polar o-Hf0.25Zr0.75O2 with 6.25% of the cations replaced by Mg and 3.12% of the O sites left vacant as compensation, zero stress, one Zr23Hf7Mg2O62 special quasirandom structure (SQS); HSE06 (remark: not checked against measurements); lattice parameter a: 5.232 Å; unit-cell parameter b: 5.057 Å; unit-cell dimension along the c axis: 5.090 Å
Ni2Si (Pnma), Bi on Si's site; RPBE on r2SCAN geometries (remark: not checked against measurements); Bi impurity formation energy, referenced to bulk Bi and bulk Si: 3.54 eV
monoclinic hafnium oxide, (Li_i–Si_Hf) defect complex, charge 0, spin 1/2, about C1 symmetry, nucleus: O with 1 Si at 1.64 Å and 2 Hf at 2.10 to 2.19 Å, 1.64 Å from the atom with the most spin; HSE06 (remark: this charge is never the stable one); PAW-sphere p spin population of the atom: 0.038 electrons
solid SbBr3, molecular crystal, space group Pnma, 4 formula units per primitive cell; rev-vdW-DF2; mass density: 4.606 g cm⁻³; shortest of the three unit-cell edge lengths: 6.718 Å; median(a, b, c): 8.122 Å; largest lattice constant: 9.554 Å
polar o-HfO2 with 3.12% of the cations replaced by Be and 1.56% of the O sites left vacant as compensation, (001)-oriented film at -2% epitaxial strain, biaxial, one Hf31BeO63 special quasirandom structure, uniform switching through the Pbcm phase, oxygen ions passing through the cation planes; r²SCAN (remark: not checked against measurements); polarization reversal barrier: 160.3 meV per formula unit; E_reversed − E_initial (dopants fixed in place): 12.8 meV per formula unit; ½ΔP on switching, c-axis component: 70.7 μC/cm²
gaseous AlF3(C2H4), name: (ethylene)trifluoroaluminium; binary-encounter-Bethe (BEB) theory on G0W0 levels//ωB97X-D3(BJ) (remark: this method missed its lab check); total electron-impact ionization cross section at the peak: 10.5 Å²
zinc-blende Si0.5Ge0.5, Cd_Si, an ordered alloy, charge 0, spin 1, about C3v symmetry, nucleus: Si with 4 Ge at 2.40 Å, 5.96 Å from the atom with the most spin, mean of 6 alike; HSE06 (remark: the ground state is unsure; probably depends on the cell's size; the isotropic part lacks core polarization); ²⁹Si a_iso: -2.63 MHz; anisotropic HF interaction constant b for ²⁹Si (defined by A∥ = a + 2b): -1.27 MHz
hydroxylated anatase TiO2(001), with 4.7 terminal OH per nm², surface Ti atom (bonded to 6 O; 1.5 Å below the adsorbate-free surface's top heavy atom) beside intact adsorbed EtCOOH, coverage 0.78 per nm²; r2SCAN ΔSCF on r2SCAN+rVV10 geometries (remark: the real surface's full reconstruction is left out; its calibration, in a metal, may not carry over; less sure for a transition metal in a compound); Ti 2p3/2 BE (vs. E_vac of the adsorbate-free surface, one-point calibration to experiment): 463.08 eV
Re (rhenium) (P6_3/mmc), unsupported Ø 1 nm nanowire with [0001] axial orientation, made, 24-atom repeat unit, axial transport at 300 K; PBEsol + non-self-consistent spin-orbit coupling on rescaled r2SCAN geometries (remark: not checked against measurements); ballistic conductance at E − E_F = -0.2 eV: 7.44 G₀; ballistic conductance at E − E_F = -0.1 eV: 9.64 G₀; ballistic conductance at E − E_F = +0.1 eV: 9.35 G₀; ballistic conductance at E − E_F = +0.2 eV: 9.32 G₀
HfZrO4 (Pc), F on O's site next to Ti on Hf's site, polar orthorhombic phase, Hf and Zr in alternate (001) planes, charge +1, on the O site with 2 Hf at 2.04 to 2.13 Å and 1 Zr at 2.17 Å, atom: Hf with 6 O at 2.09 to 2.21 Å and 1 F at 2.11 Å, 2.1 Å from the defect; PBEsol ΔSCF on r2SCAN geometries (remark: such values missed their lab check, which had only other elements; the frozen core may make Hf's shifts 10 to 20% too large); change in hafnium 4f binding energy from its perfect-crystal value: 0.37 eV
H transfer from adsorbed CH3N(CH3)CH2C(CH2)O to the Ni/Si-terminated NiSi(010) surface (unit cell with b < a < c) to give CH3N(CH3)CHC(CH2)O* and H*; harmonic transition-state theory on RPBE//rev-vdW-DF2; log₁₀ of the forward rate constant k_f (s⁻¹) at 200 °C: 12.3; log₁₀ of the forward rate constant k_f (s⁻¹) at 300 °C: 12.8; log₁₀ of the forward rate constant k_f (s⁻¹) at 400 °C: 13.1; log10 of the reverse rate constant in s⁻¹ at 300 °C, per site at unit coverages: 6.8
gaseous ReI5, name: rhenium pentaiodide; CCSD(T)//ωB97X-D3(BJ) (remark: not checked against measurements; a ground state's spin is unsure); adiabatic ionization energy (AIE) including structural rearrangement of the cation: 8.24 eV